Simulation summary

According to r2SCAN meta-GGA, Na3FeN2 (space group P42/mnm) has a largest atomic moment of 1.19 μB, a magnetisation of 0.00 T and a lead of parallel spins over the best other order of -8 meV per magnetic atom.
According to r2SCAN+rVV10, MgCd2MnTe4 (space group Pnma) has a largest atomic moment of 4.38 μB, a magnetisation of 0.00 T and a lead of parallel spins over the best other order of -4 meV per magnetic atom.
At the r2SCAN meta-GGA level, VCr2B2C (space group Cmmm) (remark: the magnetic order is undecided) shows a largest atomic moment of 0.43 μB, a magnetisation of 0.00 T, a size of the spin polarisation at Fermi level of 0.0 % and a lead of parallel spins over the best other order of -2 meV per magnetic atom.
According to r2SCAN meta-GGA, Zr2V3Al (space group P63/mmc) has a largest atomic moment of 1.42 μB, a magnetisation of 0.11 T, a size of the spin polarisation at Fermi level of 12 % and a lead of parallel spins over the best other order of -3.3 meV per magnetic atom.
According to r2SCAN+rVV10, MnFeTe2 (space group Pccm) has a largest atomic moment of 4.14 μB, a magnetisation of 0.00 T and a lead of parallel spins over the best other order of -306.6 meV per magnetic atom.
At the r2SCAN meta-GGA level, AgUF6 (space group P42/mcm) shows a largest atomic moment of 0.88 μB, a magnetisation of 0.00 T and a lead of parallel spins over the best other order of -3.1 meV per magnetic atom.
At the r2SCAN+U+rVV10 level, MnBr (space group R-3m) shows a largest atomic moment of 4.48 μB, a magnetisation of 0.00 T and a lead of parallel spins over the best other order of -328 meV per magnetic atom.
According to r2SCAN meta-GGA, Li2FeN2 (space group Ibam) has a largest atomic moment of 2.31 μB, a magnetisation of 0.00 T, a size of the spin polarisation at Fermi level of 0.0 % and a lead of parallel spins over the best other order of -242 meV per magnetic atom.